hexagonal La2O2S, -2.4% strain applied along the [0001] axis / MACE-MPA-0 (machine-learned potential) / E_strained − E_unstrained: 4.386 meV/atom / uniaxial tensile stress (negative in compression): -2.870 GPa